Crystal	System	Theory	Remark	Areal density of contacts from the film's O to the electrode's Al [per nm²]	Shortest length of contacts from the film's O to the electrode's Al [Å]	Mean length of contacts from the film's O to the electrode's Al [Å]	Areal density of contacts from the film's F to the electrode's Al [per nm²]	Shortest length of contacts from the film's F to the electrode's Al [Å]	Mean length of contacts from the film's F to the electrode's Al [Å]
a shorted capacitor of polar (Pca21) Hf0.5Zr0.5O2 (001) between RuAl(110) electrodes	8 cation planes thick, ordered alloy, CsCl-type RuAl strained to fit the film, abrupt single-domain model, polarization counted from cubic fluorite, with 1/2 F added for each outermost cation at its top interface, polarized away from the top interface, at the interface that the polarization points away from	r2SCAN+rVV10	not checked against measurements	7.6	1.79	1.85	2.5	1.82	1.83